Computed values

B3LYP-D4/C-PCM gives the Si-O bond-breaking reaction between the SiON model cluster Si(OSiH$_{3}$)$_{2}$(NH$_{2}$)-OSiH$_{3}$ and water in aqueous solution (extra explicit H2O: 3, medium: pure water, mechanism: associative) (remark: this method missed its lab check) a Gibbs energy rise at 25 °C (between the two points that set ωB97M-V's barrier) of 89.8 kJ/mol.
ωB97X-D3(BJ) gives the gas-phase protolysis SiH2Cl2 + H2O2 → SiHCl2OOH + H2 a Si-H distance (reacting bond in the first reactant) of 1.47 Å, a Si-H Mayer bond order (reacting bond in the first reactant) of 0.94, a Hirshfeld charge on the Si in the first reactant of 0.35 e, a H-O distance (reacting bond in the second reactant) of 0.97 Å and a H-O Mayer bond order (reacting bond in the second reactant) of 0.98.
ωB97X-D3(BJ) predicts that gaseous GaMe(O2CH)⁻ (singlet, anion of: (formato)(methyl)gallium) has a zero-point energy of 1.550 eV.
B2GP-PLYP-D3(BJ)//ωB97X-D3(BJ) predicts that the gas-phase dissociative electron attachment e⁻ + Sc(OMe)2 → Sc(OMe)⁻ + OCH3 (remark: not checked against measurements) has a thermochemical threshold energy at 0 K of 4.39 eV.
DFT (PBEsol) predicts that In on Ir's site in fcc Ir (Fm-3m) (remark: this method missed its lab check) has a relaxation volume of 4.5 Å³, a slope of the formation energy with tensile biaxial strain in the (111) plane of -162 meV/% and a slope of the formation energy with tensile strain under uniaxial stress along [100] of -47 meV/%.
r²SCAN+rVV10 gives wurtzite AlN with compensating vacancies on 2.08% of the cation sites and compensating vacancies on 2.08% of the N sites (stress-free, Al47N47 cell, lowest unconstrained path found for polarization reversal in 48 formula units) a volume per cation site (at the transition state) of 21.31 Å³, a c/a ratio (at the transition state) of 1.616 and a calculated band gap (at the transition state) of 1.72 eV.
ωB97X-D3(BJ) predicts that gaseous AuMe(N2)⁺ (doublet, cation of: (dinitrogen)(methyl)gold) has a Hirshfeld charge on the Au atom of 0.65 e, a Hirshfeld charge on the methyl ligand of 0.16 e, a Hirshfeld charge on the dinitrogen ligand of 0.18 e, a Hirshfeld spin population on the Au atom of 0.60, a Hirshfeld spin population on the methyl ligand of 0.40 and a Hirshfeld spin population on the dinitrogen ligand of 0.00.
scalar-relativistic PBE0 predicts that a pair of neutral O and Ge atoms in vacuum (lowest electronic state found, head-on collision, vs. center-of-mass energy) (remark: not checked against measurements) has a distance of closest approach (at 1 eV) of 1.244 Å, a distance of closest approach (at 3 eV) of 1.213 Å, a distance of closest approach (at 10 eV) of 1.133 Å, a distance of closest approach (at 30 eV) of 1.005 Å, a distance of closest approach (at 100 eV) of 0.805 Å and a distance of closest approach (at 300 eV) of 0.591 Å.
PBE0-D3(BJ)/SMD//B3LYP-D4 gives HF$_{2}$⁻-mediated Si–N bond scission in the SiCN model cluster Si(NH$_{2}$)$_{3}$-N(CH$_{3}$)SiH$_{3}$ in water (microsolvated by 3 extra waters, 1 mol/L etchant, associative route) (remark: this method missed its lab check) a Gibbs energy of the product complex relative to the separated reactants (25 °C) of -22.8 kJ/mol.
r²SCAN+rVV10 gives a 6-atom Ir cluster on bare wurtzite ZnO(10-10) (lowest heaped or upright form) a shortest Ir-Ir distance within the cluster of 2.34 Å, a shortest distance to a surface O atom of 2.14 Å, a net Bader charge on the cluster of 0.53 e, a net Hirshfeld spin moment on the cluster of 4.8 μB and an adhesion energy against the free cluster frozen in this shape (positive if bound) of 7.03 eV.
transition-state theory on ωB97M(2)//PBE0-D3(BJ) predicts that the gas-phase reaction Se(OMe)2 + H2O → Se(OH)(OMe) + MeOH (remark: not checked against measurements; the barrier from the reactants' complex may be much higher) has a log10 of the rate per molecule in s⁻¹ under 100 Pa of the co-reactant (200 °C) of -11.0, a log10 of the rate per molecule in s⁻¹ under 100 Pa of the co-reactant (300 °C) of -8.7 and a log10 of the rate per molecule in s⁻¹ under 100 Pa of the co-reactant (400 °C) of -7.0.
r²SCAN-D4//PBE0-D3(BJ) gives the gas-phase reaction Al(EtCp)(CH3)2 → Al(CH3)3 + cyclo[C(CH2)CHCHCHCH] (remark: not checked against measurements) a reaction enthalpy at 298 K of 154.1 kJ/mol.
r2SCAN meta-GGA gives a Ga atom (bonded to 4 O; 3.81 Å from the defect) at interstitial H (charge -1; as a hydroxyl; nearest metals Ga at 2.5 Å, Zn at 2.6 Å, Zn at 2.7 Å, In at 2.7 Å and Zn at 2.8 Å) in amorphous InGaZnO$_{4}$ generated with a cooling rate of 270 K/ps (remark: not checked against measurements; a learned potential made the glass; it may ionize in a larger cell; metals trap two of the electrons, and in HSE06 such forms are almost never as stable as charge +1; includes a lasting rearrangement of the glass; without the cell's charged background, about 0.2 eV higher per unit of positive charge; with the core hole its sign may differ) an initial-state Ga 1s binding-energy shift (relative to its element's mean in the defect-free film) of 0.02 eV and an initial-state Ga 1s binding-energy shift (relative to the same atom without the defect) of -0.31 eV.
DFT-LDA predicts that orthorhombic antipolar ZrO$_{2}$ (space group No. 61, Pbca) containing germanium on 3.12% of its cation sites (cell and ions relaxed to zero stress, single Zr$_{31}$GeO$_{64}$ SQS cell) (remark: not checked against measurements) has a shortest edge of the pseudocubic cell of 4.982 Å, a middle edge of the pseudocubic cell of 5.023 Å and a longest edge of the pseudocubic cell of 5.197 Å.
HSE06 hybrid DFT predicts that a Mg-for-Si substitution in 4H-SiC (4H polytype, charge 0, spin 1, on the quasi-cubic site of Si, about Cs symmetry, nucleus: C with 4 Si at 1.88 to 1.90 Å, 5.47 Å from the atom with the most spin, mean of 2 alike) has an isotropic ¹³C hyperfine coupling a of 4.39 MHz, an axial ¹³C hyperfine coupling b (A∥ = a + 2b) of 4.53 MHz, a net spin on the atom (in its Voronoi cell) of 0.079 electrons, a net s spin on the atom (in its PAW sphere) of 0.003 electrons and a net p spin on the atom (in its PAW sphere) of 0.050 electrons.
r2SCAN meta-GGA predicts that Cl at the Σ7 (21-30)[0001] symmetric tilt grain boundary in hcp Ru (one solute atom per 0.61 nm²) (remark: only its sign was checked against measurements; the host has moments that may be an artifact) has a Rice-Wang change in the work of separation per solute atom (negative if embrittling) (solute left where the cleavage finds it) of -4.44 eV and a change in the work of separation per area (solute left where the cleavage finds it) of -1.17 J/m².
rev-vdW-DF2//r²SCAN+rVV10 gives the etch step *MoOCl2 + *Cl → MoOCl3(g) (the Mo is an adatom, and takes Cl from the terrace) on Mo(110) bearing 5.4 terrace Cl per nm² (A = 1.12 nm² per surface cell) (remark: not checked against measurements; a structure isn't fully relaxed) a reaction energy (to the adsorbed products, before desorption) of 0.26 eV.
ωB97M-V//ωB97X-D3(BJ) predicts that the reaction MoBr$_{2}$(CO)$_{2}$(g) + e⁻ → MoBr$_{2}$(CO)⁻(g) + CO⁺(g) + e⁻ (remark: not checked against measurements) has a thermochemical threshold energy at 0 K of 13.28 eV.
r2SCAN meta-GGA gives zinc blende GaN with Zn on 12.5% of the cation sites and Zr on 12.5% of the cation sites (stress-free, one quasi-random Ga36Zn6Zr6N48 cell) (remark: not checked against measurements) an energy relative to the wurtzite phase of 5.7 meV per formula unit.
B3LYP-D4/C-PCM predicts that the third transition state in the aqueous cleavage of the Ge-O bond of Ge(OH)3-OH by HCl (3 further explicit waters, etchant at 1 mol/L, its parts already together, associative path; at this point: Ge-O breaks) has a Ge-O distance (bond to the leaving group) of 2.660 Å and a magnitude of the imaginary frequency of 58 cm-1.
RPBE//rev-vdW-DF2 gives loss of one Br atom from adsorbed TaBr$_{2}$ to the surface, forming TaBr* and Br*, on Al-terminated Al$_{3}$Ta(110) an activation barrier from the adsorbed reactant of 0.60 eV.
r²SCAN+rVV10 gives the reaction Ta(NMe2)5 → Ta(NMe2)4* + NMe2* (Ta(NMe2)5 = pentakis(dimethylamido)tantalum) at a full inhibitor layer of aniline (bound by aniline → C6H6N* + ½ H2; 2.0 per nm²), less one molecule per cell, on bare W(110) surface (slab cell with a surface area of 1.48 nm²) a reacting Ta-N distance at the transition state of 3.34 Å and a reacting N-W distance at the transition state of 2.13 Å.
PBE0-D3(BJ) on r²SCAN+rVV10 geometries predicts that one H2 molecule in Nb$_{2}$O$_{5}$ in the amorphous state (passing through a ring of 6 Nb and 6 O at one periodic cell's bottleneck, centred 2.01 Å from the nearest atom of the undisturbed structure, closest contact 2.27 Å between H of the gas and O of the glass) (remark: not checked against measurements; a learned potential made the glass; bonds of the glass change) has a barrier to permeation (highest point of the easiest path through the glass, relative to the free gas) of 0.16 eV and a barrier to diffusion (highest point of the easiest path through the glass, relative to the lowest site) of 0.36 eV.
transition-state theory on ωB97M-V//r²SCAN+rVV10 predicts that aniline adsorbed on bare amorphous Al2O3 (1.11 nm² cell, gas at 10 Pa) (remark: not checked against measurements; one patch of a glass that a learned potential made) has a log10 of the equilibrium fractional coverage by the intact molecule, ignoring reactions (250 °C) of 0.0.
r²SCAN + dilute-defect thermodynamics gives antisite Si on the Ni sublattice in cubic NiSi$_{2}$ (Fm$\bar{3}$m) (remark: not checked against measurements; the real crystal may never be dilute in its defects) an effective formation energy at low temperature (stoichiometric crystal) of 0.95 eV.
B2GP-PLYP-D3(BJ)//ωB97X-D3(BJ) gives the gas-phase ion-pair formation e⁻ + GaCl(NMe3) → GaCl⁻ + NMe3⁺ + e⁻ (remark: not checked against measurements) a thermochemical threshold energy at 0 K of 8.17 eV.
LAK on r²SCAN geometries predicts that an O atom (bonded to 3 In and 1 Ga; 2.62 Å from the defect) at interstitial H (charge +1; as a hydroxyl; nearest metals Zn at 2.2 Å, Ga at 2.4 Å, Zn at 2.4 Å, In at 2.6 Å and In at 2.8 Å) in amorphous In-Ga-Zn oxide (In:Ga:Zn = 2:1:1) (remark: such values missed their lab check; a learned potential made the glass) has a quadrupole coupling C_Q of ¹⁷O of -1.95 MHz.
harmonic transition-state theory on rev-vdW-DF2 predicts that the reaction Al(C2H5)3F* → Al(C2H5)3* + F* on Al-terminated γ-TiAl(110) (remark: this method missed its lab check on barriers; the surface itself rearranges; DFT didn't follow the whole path) has a log10 of the forward rate constant in s⁻¹ (200 °C) of 2.2, a log10 of the forward rate constant in s⁻¹ (300 °C) of 3.9, a log10 of the forward rate constant in s⁻¹ (400 °C) of 5.0 and a log10 of the backward rate constant in s⁻¹ (300 °C, per site at unit coverages) of 7.5.
LAK on r²SCAN geometries predicts that a Zn atom (neighbours O at 1.89, 1.90, 1.93 and 2.10 Å; nearest metal Ga at 3.06 Å; 4.76 Å from the defect) at an O vacancy (charge +1; the missing O was bonded to 1 In, 1 Ga and 1 Zn; nearest metals In at 1.9 Å, Zn at 2.0 Å, Ga at 2.6 Å, Ga at 3.7 Å and Ga at 3.9 Å) in amorphous multicomponent oxide with In, Ga and Zn cations in a mole ratio of 1:2:1 (remark: not checked against measurements; a learned potential made the glass; the isotropic part lacks core polarization; this form is never the stable one in HSE06) has an isotropic ⁶⁷Zn hyperfine coupling of 5.7 MHz, a principal ⁶⁷Zn hyperfine value (smallest in size) of 4.8 MHz, a principal ⁶⁷Zn hyperfine value (middle in size) of 5.4 MHz and a principal ⁶⁷Zn hyperfine value (largest in size) of 7.0 MHz.
r²SCAN on r²SCAN+rVV10 geometries gives an unsupported (011) nanosheet comprising 8 cationic layers of orthorhombic Pca21-Hf$_{0.5}$Zr$_{0.5}$O$_{2}$ (polar along c, Hf and Zr ordered in alternate layers, positive face carrying 2 extra OH⁻ and negative face 2 extra H⁺ per 37 Å²) (remark: not checked against measurements) an energy of the crystal that it was cut from relative to the bulk monoclinic (P21/c) phase of 54.6 meV per cation.
ωB97M-V/C-PCM//B3LYP-D4 gives the reaction of H$_{3}$O⁺(aq) with the GaAs model cluster Ga(OH)$_{2}$(H$_{2}$O)-AsH$_{2}$ that hydrolyzes the Ga–As bond (explicit solvation by 4 extra waters, 1 molar etchant, hydrolytic mechanism) (remark: this method missed its lab check; the change with temperature is unreliable; the metal has fewer neighbors than in many solids, so may react far more easily than its film; the metal may hold too few waters; ωB97M-V's barriers on metals are below measured ones) a log10 of the Eyring rate per bond in s⁻¹ (80 °C, 1 mol/L of etchant) of -1.0 and a log10 of the Eyring rate per bond in s⁻¹ (160 °C, 1 mol/L of etchant) of 1.5.
PBEsol on r²SCAN+rVV10 geometries predicts that a short-circuited W(110)/Hf$_{0.5}$Zr$_{0.5}$O$_{2}$(001)/W(110) capacitor with a polar Pca2_1 film (8 cation planes thick, ordered alloy, bcc W strained to fit the film, abrupt single-domain model, polarization counted from cubic fluorite, with 1 O added for each outermost cation at its top interface, at the top electrode) (remark: the same calculation in r2SCAN+rVV10 missed its lab check; includes any change in the interface's bonding) has a change in the electron barrier on polarization switching (pointing away from the electrode minus toward it) of 0.61 eV.